Simulation summary

## Fr9Bi2Sb in Immm
r2SCAN results
mixing energy relative to Fr3Bi and Fr3Sb in the Fm-3m structure: 0.201 meV per atom

## Bi1 Fr9 Sb2 in Immm
r2SCAN results
mixing energy relative to Fr3Bi and Fr3Sb in the Fm-3m structure: 0.247 meV per atom